DFT results

| Formula | Symmetry | Case | Theory | Remark | Defect formation enthalpy ΔHf [eV] |
|---|---|---|---|---|---|
| InCa3O | Pm-3m, #221 | neutral oxygen vacancy (V_O), 35-atom cell, from the pure elements | MACE-MPA-0 (machine-learned potential) | - | 6.28 |
| Ga5In3P2As6 | P1, #1 | neutral copper interstitial defect (Cu_i), 32-atom cell, from the pure elements | DFT (PBEsol) | doubtful | 1.48 |
| Pt3Mg2Si | R-3m, #166 | neutral magnesium antisite on the silicon site (Mg_Si), 24-atom cell, from the pure elements | DFT (PBEsol) | - | 0.83 |
| AlTi8C4 | C2/m, #12 | neutral hydrogen interstitial defect (H_i), 26-atom cell, from the pure elements | DFT (r2SCAN) | - | -0.55 |
| VMo3Se8 | Pmm2, #25 | neutral selenium vacancy (Vac_Se) (site 2 of 4), 24-atom cell, from the pure elements | rVV10 | - | 2.59 |
| Rh2PdSe4 | I4_1/amd, #141 | neutral palladium vacancy (V_Pd), 28-atom cell, from the pure elements | hybrid DFT (HSE06) | doubtful: it includes the strain energy of another functional's geometry | 1.19 |
| Co4ScMgB4 | P4/mmm, #123 | neutral boron vacancy (V_B) (site 1 of 2), 40-atom cell, from the pure elements | TM | doubtful: it includes the strain energy of another functional's geometry | 2.26 |
| Al6NAsSb4 | C2, #5 | neutral nitrogen interstitial (N_i), 36-atom cell, from the pure elements | hybrid DFT (HSE06) | doubtful: it includes the strain energy of another functional's geometry | -0.37 |
| Al2GaAs2Sb | P1, #1 | neutral gallium antisite on the arsenic site (Ga_As) (site 2 of 4), 48-atom cell, from the pure elements | r²SCAN+D4 | doubtful | 2.62 |
| TiPt3Se8 | P-3m1 | neutral Pt vacancy (site 2 of 2), 36-atom cell, from the pure elements | DFT (r2SCAN) | doubtful: it includes the strain energy of another functional's geometry | 3.44 |
| AlIn3Cu4O8 | C2/m, #12 | neutral indium vacancy (V_In) (site 1 of 2), 32-atom cell, from the pure elements | DFT (r2SCAN) | - | 5.57 |
| Zn3MgSe3Te | Amm2, #38 | neutral magnesium vacancy (V_Mg), 32-atom cell, from the pure elements | BEEF-vdW | doubtful: it includes the strain energy of another functional's geometry | 3.97 |